Simulation summary

compound; symmetry; system; method; remark; result
monoclinic HfO2; P21/c; F on O's site next to S on O's site, charge -1, on the O site with 3 Hf at 2.04 to 2.14 Å, atom: F with 3 Hf at 2.12 to 2.36 Å, 5 O at 2.47 to 2.68 Å and 1 S at 2.65 Å, part of the defect; HSE06 ΔSCF on r²SCAN geometries; such values missed their lab check, which had only other elements; F 1s XPS chemical shift vs. F on the O site (q = +1) -1.32 eV
Co(iPr-dad)2 adsorbed on Co/Si-terminated CoSi(100) precovered with 14.1 Si per nm²; -; 1.56 nm² cell, iPr-dad: 1,4-diisopropyl-1,4-diazabutadiene; r²SCAN+rVV10//rev-vdW-DF2; "the same calculation in rev-vdW-DF2 missed its lab check on clean surfaces; the surface itself rearranges; the energy of spin polarization is rev-vdW-DF2's; the slab's lower magnetic state isn't used"; "ΔE_ads (negative for stable adsorption) -1.53 eV; adsorption energy relative to that on the clean surface (positive = destabilized) 0.59 eV"
clean GaN(10-10); -; ordered monolayer of the phosphonic acid C10H6F17O3P (R-PO(OH)2 → RPO3H* + H*, R = 1H,1H,2H,2H-perfluorodecyl, H* on a surface anion), 2-molecule cell, 2.43 molecules/nm²; rev-vdW-DF2; "this kind of calculation missed its lab check; such changes were mostly too negative; protons moved, so the layer isn't quite the equation's product"; coating-induced work function change Δφ from the vacuum level shift under flat-band conditions 1.27 eV
amorphous mixed oxide of indium, gallium and zinc in the atomic proportions 2:1:2; -; "O atom (bonded to 1 In, 1 Ga and 1 Zn; 3.41 Å from the defect) at an O vacancy with one H 2.2 Å away (charge -1; as H on metal; the missing O was bonded to 1 In and 3 Zn; the metals nearest to the vacant site are Zn at 1.5 Å, In at 1.9 Å, Zn at 2.4 Å, Zn at 2.5 Å and Zn at 3.7 Å)"; LAK on r²SCAN geometries; "such values missed their lab check; a learned potential made the glass; metals trap two of the electrons, and in HSE06 such forms are almost never as stable as charge +1"; ¹⁷O C_Q 4.90 MHz
Ge; -; P_Ge-V_Ge associate, at the measured lattice, charge 0, spin 1/2, about Cs symmetry, nucleus: Ge with 4 Ge at 2.45 to 2.46 Å, 4.16 Å from the atom with the most spin; DD-PBE0 on HSE06 geometries; "probably depends on the cell's size; sensitive to the k-mesh"; spin-up minus spin-down electron count in the atom's Voronoi cell 0.032 electrons
pristine (101) facet of anatase TiO2; -; reaction Ti* + 2 In(CH3)3(g) → [2 In in Ti's place, with 2 CH3 adsorbed]* + Ti(CH3)4(g) at a top Ti atom (originally bonded to 5 O), periodic surface cell, 1.55 nm² in area; rev-vdW-DF2//r²SCAN+rVV10; "not checked against measurements; a state may be metastable"; reaction energy of the conversion 2.41 eV
hydroxylated α-Al2O3(0001) with a bridging OH density of 15.3 nm⁻²; -; band of the antisymmetric deformation of CH3 bonded to Si (4 modes per cell) at the reacting site after the step O-H* + O-SiMe2(NMe2)* → (O)2SiMe2* + HNMe2 (earlier: SiMe2(NMe2)2 binds at O-H and loses NMe2 as HNMe2), computational cell 1.4 nm² in area; r²SCAN+rVV10; "such values missed their lab check in r2SCAN+rVV10; the product may have lower forms"; "mean harmonic wavenumber weighted by IR intensity 1439 cm⁻¹; harmonic wavenumber with deuterium substituted for hydrogen 1039 cm⁻¹"
W; Pm-3n, cubic; S_i, energetically favored site, sulfur surrounded by 5 W, supplied by H2S decomposition giving off H2; RPBE on rescaled r²SCAN geometries; not checked against measurements; "heat of solution without zero-point correction 4.18 eV; E_sol incl. r2SCAN ZPE 4.14 eV"
SiH3CH3* → CH3* + SiH3* on C54-TiSi2(111) (Si-terminated) with 8.8 Br/nm² preadsorbed; -; slab area 1.36 × 10⁻¹⁴ cm² per cell; r²SCAN+rVV10//rev-vdW-DF2; "the same calculation in rev-vdW-DF2 missed its lab check on clean surfaces' barriers; the layer has a lower arrangement that the search missed; the surface itself rearranges; the search may have missed a lower arrangement of the layer; may include a further rebuilding of the surface; the layer is metastable; only an estimate, as no saddle converged; it binds differently on the clean surface"; change in transition-state energy from the clean surface, with both energies relative to the gas 1.75 eV
clean Ta(110) surface; -; "C atom (in C2H4; bonded to H and C, and to 3 Ta of the surface) of reacted GaEt3 (split into C2H5Ga (on Ta), C2H5 (on Ta), C2H4 (on Ta) and H (on Ta)), surface coverage 0.81 nm⁻²"; PBEsol ΔSCF on r²SCAN+rVV10 geometries; "its lab check passed, but had no case like this; other products may be lower"; E_B(C 1s) (E_F = 0, calibrated to one experimental line) 283.74 eV
GaP; -; O_P-H_i associate, charge +1, spin 1/2, about Cs symmetry, nucleus: Ga with 4 P at 2.36 Å, 3.74 Å from the atom with the most spin; r²SCAN on HSE06 geometries; this charge is never the stable one; spin-up minus spin-down electron count in the atom's Voronoi cell 0.019 electrons
TaN; P-6m2, hexagonal; suspended 1.34 nm diameter [0001]-oriented nanowire, longitudinal transport at 300 K, one 38-atom Ta19N19 unit per period; r2SCAN meta-GGA; "not checked against measurements; a lower magnetic state may have been missed; magnetic here, unlike the bulk, perhaps spuriously"; "ballistic electrical conductance for a chemical potential shift of -0.2 eV 4.80 G₀; ballistic electrical conductance for a chemical potential shift of -0.1 eV 4.67 G₀; ballistic electrical conductance for a chemical potential shift of +0.1 eV 5.91 G₀; ballistic electrical conductance for a chemical potential shift of +0.2 eV 6.29 G₀"
cubic BN (F-43m) with S on 6.25% of the N sites (5.3×10²¹ cm⁻³); -; periodic array of neutral dopants, at the undoped r2SCAN lattice, no spin-orbit coupling; LAK on r²SCAN geometries; "not checked against measurements; the Fermi level is uncertain"; Fermi level position above the CBM 0.987 eV
otherwise clean InAs(110); -; "reaction In(CH3)2* → InCH3* + CH3* (decomposition of an adsorbed fragment; the group's CH3 moves to a surface In atom that is three or more bonds from its site, and its In atom bonds to a surface In atom that is bonded to its site) at two bonded surface atoms (In-CH3 and As-In(CH3)2), 1.57 nm² cell"; r²SCAN+rVV10; -; Bader partial charge of the reacting carbon atom at the transition state -0.46 e
8-formula-unit anatase TiO2 cell containing 2 Er_Ti and 1 oxygen vacancy (V_O); -; space group P1, fully optimized lattice, most stable atomic arrangement found, axes referred to ideal anatase with a ≤ b; GGA-PBEsol; "not checked against measurements; the anatase cell is probably only metastable; includes local shifts around the defects"; "mean polar off-centring of titanium along the b axis 0.187 angstrom; site-averaged Ti polar displacement δ_c 0.091 angstrom; ionic polarization calculated from formal charges 28.3 μC cm⁻²"
the reaction SiH2Br* → SiHBr* + H* on Sc/Si-terminated ScSi(010) (axes c < a < b); -; -; optB88-vdW//rev-vdW-DF2; "not checked against measurements; a bond is so stretched that an adsorbate may be little more than its pieces"; reaction energy at infinite separation of the adsorbed species 0.71 eV
non-crystalline Ga-Zn oxide of metal composition Ga:Zn = 5:1; -; "O atom (bonded to 3 Ga; 2.69 Å from the defect) at an O vacancy holding two H (charge +2; as one H on metal and a hydroxyl; the missing O was bonded to 2 Ga and 1 Zn; nearest metals Ga at 1.8 Å, Ga at 2.1 Å, Zn at 2.5 Å, Ga at 2.9 Å and Ga at 3.1 Å)"; r2SCAN meta-GGA; "such values missed their lab check; a learned potential made the glass"; "¹⁷O C_Q 6.36 MHz; quadrupole asymmetry parameter η 0.45"
H2O adsorbed on Rh(211) precovered with 1.7 (MeCp) per nm²; -; 1.78 nm² cell; r²SCAN+rVV10//rev-vdW-DF2; "the same calculation in rev-vdW-DF2 missed its lab check on clean surfaces; the layer rearranges into a lower form than its reference; the slab's lower magnetic state isn't used"; ΔE_ads (negative for stable adsorption) -0.67 eV
C; Fd-3m; Mg on C's site, neutral, 2 unpaired electrons, 1e20 defects/cm³; PBEsol (partly with r²SCAN force constants) + T-matrix and Boltzmann transport; "the same calculation in r2SCAN missed its lab check; leaves out scattering by the defect's spin or reorientation; rough, as its spin state depends on the k-points; sensitive to a small gap between the defect's levels"; "κ_L reduction at room temperature 87 %; extra thermal resistivity at room temperature 3.0 m K/kW"
Ir(cod)Cp adsorbed on Ir(111) precovered with 7.4 O per nm²; -; 1.61 nm² cell, cod: 1,5-cyclooctadiene; RPBE//rev-vdW-DF2; the same calculation in rev-vdW-DF2 missed its lab check on clean surfaces; "formation energy (against Ir(cod)Cp(g)) 0.21 eV; adsorption energy relative to that on the clean surface (positive = destabilized) -0.29 eV"
GaAs; -; Sn_Ga-V_As associate, μ_tot(q = +2) = 0 μB, μ_tot(q = +1) = 1 μB; DD-r²SCAN; one charge is never the lowest (negative U); "(2+/1+) thermodynamic transition level above the valence band edge 0.67 eV; (2+/1+) thermodynamic transition level below the conduction band edge 0.68 eV"
AlN; -; Pt_Al, charge -1, spin 1, about Cs symmetry, nucleus: Pt with 4 N at 2.11 to 2.17 Å, part of the defect and with the most spin; HSE06 hybrid DFT; "transition-metal guests' couplings missed their lab check; the orbital term is left out, and may be large"; b(¹⁹⁵Pt) (A_∥ = a_iso + 2b) -88.7 MHz
Pt2Al3; P-3m1, trigonal; freestanding 0.21 nm thick membrane with (01-12) surface orientation, made, 3-layer slab at 300 K, current in the [2-1-10] direction; PBEsol on rescaled r²SCAN geometries; not checked against measurements; "Sharvin conductance per unit width with E_F shifted by -0.2 eV 3.38 G₀/nm; Sharvin conductance per unit width with E_F shifted by -0.1 eV 3.51 G₀/nm; Sharvin conductance per unit width with E_F shifted by +0.1 eV 3.84 G₀/nm; Sharvin conductance per unit width with E_F shifted by +0.2 eV 4.11 G₀/nm"
gaseous AlH2(OH2); -; name: aquadihydridoaluminium; binary-encounter-Bethe (BEB) theory on G0W0 levels//ωB97X-D3(BJ); not checked against measurements; "total ionisation cross section σ_ion for 8 eV electrons 0.310 Å²; total ionisation cross section σ_ion for 10 eV electrons 0.859 Å²; total ionisation cross section σ_ion for 12 eV electrons 1.55 Å²; total ionisation cross section σ_ion for 15 eV electrons 2.73 Å²; total ionisation cross section σ_ion for 20 eV electrons 4.33 Å²; total ionisation cross section σ_ion for 30 eV electrons 6.21 Å²"